First-principles data

When SrMgGe [No. 62] is calculated with PBE, the cell volume per atom is 26.2 Å³/atom.